Simulation summary

Crystal	Case	Theory	Remark	Result
the reaction Ru(C2H5)Cp(CO)2* → Ru(CH3CH)Cp(CO)2* + H* on Ru(10-15) precovered with 8.9 O per nm²	1.69 nm² cell	harmonic transition-state theory on rev-vdW-DF2	this method missed its lab check on clean surfaces' barriers; the layer rearranges into a higher form than its reference, and a lower one may exist; the layer has a lower arrangement that the search missed; the search may have missed a lower arrangement of the layer; may be too fast, as any rise to the separated fragments isn't counted	log10 k_f(200 °C) in s⁻¹ 3.9; log10 k_f(300 °C) in s⁻¹ 5.5; log10 k_f(400 °C) in s⁻¹ 6.5
elementary reaction cyclo[C(CH3)CH2CH2CH2CH2]_ads → cyclo[C(CH3)CH2CH2CH2CH]_ads + H_ads over Al-terminated D023-type ZrAl3(110)	-	harmonic transition-state theory on RPBE//rev-vdW-DF2	-	log10 k_f(200 °C) in s⁻¹ 2.5; log10 k_f(300 °C) in s⁻¹ 4.4; log10 k_f(400 °C) in s⁻¹ 5.7; log10 of the reverse rate constant in s⁻¹ at 300 °C, per site at unit coverages 5.1
reaction Mo(C6H6)2* + O* → Mo(cyclo[CCHCHCHCHCH])(C6H6)* + OH* on Mo(110) precovered with 9.1 O per nm²	simulation cell of 1.75 nm² in the surface plane	harmonic transition-state theory on rev-vdW-DF2	this method missed its lab check on clean surfaces' barriers; the barrier may be far too high, as the path may not begin at the reactant's lowest pose; may be too fast, as any rise to the separated fragments isn't counted	base-10 logarithm of the per-site forward rate constant in s⁻¹ at 200 °C and unit coverages -2.4; base-10 logarithm of the per-site forward rate constant in s⁻¹ at 300 °C and unit coverages 0.2; base-10 logarithm of the per-site forward rate constant in s⁻¹ at 400 °C and unit coverages 2.1
the reaction CH3NCCH2* → CH2CNCH2* + H* on Al/Cu-terminated η2-CuAl(001) (axes b < c < a)	-	harmonic transition-state theory on r2SCAN+rVV10//rev-vdW-DF2	the same calculation in rev-vdW-DF2 missed its lab check on barriers; the barrier may be too low, as DFT didn't follow the whole path	log10 k_f(200 °C) in s⁻¹ -2.6; log10 k_f(300 °C) in s⁻¹ 0.1; log10 k_f(400 °C) in s⁻¹ 2.0; log10 of the reverse rate constant in s⁻¹ at 300 °C, per site at unit coverages 4.5; common logarithm of the reaction probability per molecule striking the surface from the gas at 300 °C 0.0
*Al(CH3)Cl → *AlCl + *CH3 on the Al-terminated (100) facet of NiAl	-	harmonic transition-state theory on rev-vdW-DF2	this method missed its lab check on barriers	log10 k_f(200 °C) in s⁻¹ 7.7; log10 k_f(300 °C) in s⁻¹ 8.5; log10 k_f(400 °C) in s⁻¹ 9.1; log10 of the reverse rate constant in s⁻¹ at 300 °C, per site at unit coverages 4.1
reaction Hf(N(CH3)2)(NH2)(Cp)* → Hf(HN(CH3)2)Cp(NH)* on Hf/N-terminated HfN(100)	-	harmonic transition-state theory on rev-vdW-DF2	this method missed its lab check on barriers	log10 k_f(200 °C) in s⁻¹ -7.3; log10 k_f(300 °C) in s⁻¹ -3.7; log10 k_f(400 °C) in s⁻¹ -1.1; log10 of the reverse rate coefficient in s⁻¹ at 300 °C 7.7
elementary reaction SiH3CH3* → SiH2CH3* + H* on Si-terminated MoSi2(112) (tetragonal phase) at a preadsorbed Si coverage of 16.9 nm⁻²	simulation cell of 1.24 nm² in the surface plane	harmonic transition-state theory on optB88-vdW//rev-vdW-DF2	the same calculation in rev-vdW-DF2 missed its lab check on clean surfaces' barriers; the surface itself rearranges; the layer rearranges into a lower form than its reference; the layer has a lower arrangement that the search missed; counts from the reactant's rearranged layer	log10 k_f(200 °C) in s⁻¹ 8.7; log10 k_f(300 °C) in s⁻¹ 9.3; log10 k_f(400 °C) in s⁻¹ 9.6
the reaction Ir(CH2CHCH2)(CO)3* → Ir(CH2CHCH2)(CO)2* + CO* on Ir(111) precovered with 3.1 CH2CHCH2 per nm²	1.61 nm² cell	harmonic transition-state theory on RPBE//rev-vdW-DF2	a bond is so stretched that an adsorbate may be little more than its pieces; a ligand is bound by another atom than usual; may be too fast, as any rise to the separated fragments isn't counted; the reactant is unbound in this method, so this means little	log10 k_f(200 °C) in s⁻¹ 9.8; log10 k_f(300 °C) in s⁻¹ 10.4; log10 k_f(400 °C) in s⁻¹ 10.7
reaction Si2H6* → SiH3SiH2* + H* on Si-terminated CoSi2(111) precovered with 2.7 Me-amd per nm²	1.49 nm² cell, Me-amd: N,N'-dimethylacetamidinate	harmonic transition-state theory on optB88-vdW//rev-vdW-DF2	the same calculation in rev-vdW-DF2 missed its lab check on clean surfaces' barriers; the layer has a lower arrangement that the search missed	log10 k_f(200 °C) in s⁻¹ 2.1; log10 k_f(300 °C) in s⁻¹ 3.7; log10 k_f(400 °C) in s⁻¹ 4.9; log10 of the unblocked reaction probability per gas-surface encounter at 300 °C (no blocking by the layer) -3.6
reaction Rh(EtCp)(chd)* → Rh(EtCp)* + chd* on Rh(211) precovered with 1.1 (EtCp) per nm²	1.78 nm² cell, chd: 1,3-cyclohexadiene	harmonic transition-state theory on RPBE//rev-vdW-DF2	an adsorbate's ring lies on the surface, and has nearly left its metal; DFT didn't follow the whole path; may be too fast, as any rise to the separated fragments isn't counted; the reactant is unbound in this method, so this means little	log10 k_f(200 °C) in s⁻¹ 13.0; log10 k_f(300 °C) in s⁻¹ 13.1; log10 k_f(400 °C) in s⁻¹ 13.1
reaction Ti(HN(CH3)2)CpN* → TiCpN* + HN(CH3)2* on N/Ti-terminated TiN(100)	-	harmonic transition-state theory on rev-vdW-DF2	this method missed its lab check on barriers	log10 k_f(200 °C) in s⁻¹ 1.7; log10 k_f(300 °C) in s⁻¹ 3.6; log10 k_f(400 °C) in s⁻¹ 5.0
RhF6(ad) → RhF5(ad) + F(ad) on Al/Rh-terminated RhAl(110) precovered with 15.8 × 10¹⁴ Rh atoms/cm²	simulation cell of 1.01 nm² in the surface plane	harmonic transition-state theory on optB88-vdW//rev-vdW-DF2	the same calculation in rev-vdW-DF2 missed its lab check on clean surfaces' barriers; the surface itself rearranges; the program warned about an electronic state; may be too fast, as any rise to the separated fragments isn't counted	log10 k_f(200 °C) in s⁻¹ 9.7; log10 k_f(300 °C) in s⁻¹ 10.2; log10 k_f(400 °C) in s⁻¹ 10.6
reaction Ni(CH2CHCH2)(Cp)* → Ni(Cp)* + CH2CHCH2* on Al-terminated Ni2Al3(10-11)	-	harmonic transition-state theory on optB88-vdW//rev-vdW-DF2	the same calculation in rev-vdW-DF2 missed its lab check on barriers	log10 k_f(200 °C) in s⁻¹ 9.6; log10 k_f(300 °C) in s⁻¹ 10.2; log10 k_f(400 °C) in s⁻¹ 10.6; log10 of the reverse rate constant in s⁻¹ at 300 °C, per site at unit coverages -20.3; common logarithm of the reaction probability per molecule striking the surface from the gas at 300 °C 0.0
Ni(tmeda)Cl2* + B* → Ni(tmeda)Cl* + BCl* on the Ni(111) surface	tmeda: tetramethylethylenediamine	harmonic transition-state theory on optB88-vdW//rev-vdW-DF2	the same calculation in rev-vdW-DF2 missed its lab check on barriers; the path may rise further; only an estimate, as no saddle converged	base-10 logarithm of the per-site forward rate constant in s⁻¹ at 200 °C and unit coverages 10.3; base-10 logarithm of the per-site forward rate constant in s⁻¹ at 300 °C and unit coverages 10.6; base-10 logarithm of the per-site forward rate constant in s⁻¹ at 400 °C and unit coverages 10.7; log10 of the reverse rate constant in s⁻¹ at 300 °C, per site at unit coverages -3.6
splitting of surface-bound SiBrCl3 into surface-bound SiBrCl2 and one chlorine adatom on the silicon/titanium-terminated (131) face of C54 TiSi2 (a-axis shortest, c-axis longest)	-	harmonic transition-state theory on optB88-vdW//rev-vdW-DF2	the same calculation in rev-vdW-DF2 missed its lab check on barriers	log10 k_f(200 °C) in s⁻¹ 12.7; log10 k_f(300 °C) in s⁻¹ 12.7; log10 k_f(400 °C) in s⁻¹ 12.7; log10 of the reverse rate constant in s⁻¹ at 300 °C, per site at unit coverages -10.1; common logarithm of the reaction probability per molecule striking the surface from the gas at 300 °C 0.0
reaction Cu(dmap)* + H* → Cu* + Hdmap* on Al/Cu-terminated θ-CuAl2(101)	Hdmap: 1-dimethylamino-2-propanol, dmap: 1-dimethylamino-2-propoxide	harmonic transition-state theory on optB88-vdW//rev-vdW-DF2	the same calculation in rev-vdW-DF2 missed its lab check on barriers; the surface itself rearranges; only an estimate, as no saddle converged	base-10 logarithm of the per-site forward rate constant in s⁻¹ at 200 °C and unit coverages -1.5; base-10 logarithm of the per-site forward rate constant in s⁻¹ at 300 °C and unit coverages 1.2; base-10 logarithm of the per-site forward rate constant in s⁻¹ at 400 °C and unit coverages 3.1; log10 of the reverse rate constant in s⁻¹ at 300 °C, per site at unit coverages 9.0
reaction Ti(N(CH3)2)2Cl2* → Ti(N(CH3)2)Cl2* + N(CH3)2* on Al-terminated Al3Ti(110) precovered with 5.0 C2H5 per nm²	simulation cell of 1.4 nm² in the surface plane	harmonic transition-state theory on RPBE//rev-vdW-DF2	the barrier may be too high, as the path starts above the reactants' lowest state; the saddle has no imaginary mode on a rigid slab; the program warned about an electronic state; the layer rearranges into a higher form than its reference, and a lower one may exist; may be too fast, as any rise to the separated fragments isn't counted; the reactant is unbound in this method, so this means little	log10 k_f(200 °C) in s⁻¹ -32.6; log10 k_f(300 °C) in s⁻¹ -25.1; log10 k_f(400 °C) in s⁻¹ -19.9
formation of CH3* and H* from adsorbed CH4 on (010)-oriented ScSi with Sc/Si surface termination (Miller indices for c < a < b)	-	harmonic transition-state theory on rev-vdW-DF2	this method missed its lab check on barriers	log10 k_f(200 °C) in s⁻¹ 1.4; log10 k_f(300 °C) in s⁻¹ 3.3; log10 k_f(400 °C) in s⁻¹ 4.6; log10 of the reverse rate constant in s⁻¹ at 300 °C, per site at unit coverages 3.4; common logarithm of the reaction probability per molecule striking the surface from the gas at 300 °C -8.2
the reaction (Cp)* → cyclo[CCHCHCHCH]* + H* on Al-terminated RuAl(100) precovered with 3.7 I per nm²	1.07 nm² cell	harmonic transition-state theory on optB88-vdW//rev-vdW-DF2	the same calculation in rev-vdW-DF2 missed its lab check on clean surfaces' barriers	log10 k_f(200 °C) in s⁻¹ -8.3; log10 k_f(300 °C) in s⁻¹ -4.6; log10 k_f(400 °C) in s⁻¹ -2.0; log10 of the reverse rate constant in s⁻¹ at 300 °C, per site at unit coverages 0.1
reaction Ni(CH2CHCH2)(Cp)* → Ni(Cp)* + CH2CHCH2* on Ni-terminated δ-Ni2Si(100) (axes b < a < c) precovered with 1.9 CH2CHCH2 per nm²	simulation cell of 1.05 nm² in the surface plane	harmonic transition-state theory on RPBE//rev-vdW-DF2	the layer rearranges into a higher form than its reference, and a lower one may exist; an adsorbate's ring lies on the surface, and has nearly left its metal; no saddle was found on the path; may be too fast, as any rise to the separated fragments isn't counted; the reactant is unbound in this method, so this means little	log10 k_f(200 °C) in s⁻¹ 10.7; log10 k_f(300 °C) in s⁻¹ 11.4; log10 k_f(400 °C) in s⁻¹ 11.9
dissociation of Mo(NH3)(CO)6* into Mo(CO)6* and NH3* on Mo/N-terminated β-Mo2N(001)	-	harmonic transition-state theory on r2SCAN+rVV10//rev-vdW-DF2	the same calculation in rev-vdW-DF2 missed its lab check on barriers; only an estimate, as no saddle converged	log10 k_f(200 °C) in s⁻¹ 8.7; log10 k_f(300 °C) in s⁻¹ 9.9; log10 k_f(400 °C) in s⁻¹ 10.7
reaction SiHCl3* → SiHCl2* + Cl* on Si-terminated PtSi(011) (axes b < a < c) precovered with 3.8 CH2CHCH2 per nm²	simulation cell of 1.58 nm² in the surface plane	harmonic transition-state theory on rev-vdW-DF2	this method missed its lab check on clean surfaces' barriers; the barrier may be too high, as the path starts above the reactants' lowest state; the layer rearranges into a higher form than its reference, and a lower one may exist; DFT didn't follow the whole path	log10 k_f(200 °C) in s⁻¹ -4.6; log10 k_f(300 °C) in s⁻¹ -1.8; log10 k_f(400 °C) in s⁻¹ 0.1; log10 of the reverse rate constant in s⁻¹ at 300 °C, per site at unit coverages -8.2; log10 of the unblocked reaction probability per gas-surface encounter at 300 °C (no blocking by the layer) -14.5